First-principles data

orthorhombic CsRbC2O4 in No. 26
functional: r2SCAN+rVV10
G-modulus: 10 GPa
modulus of elasticity: 26 GPa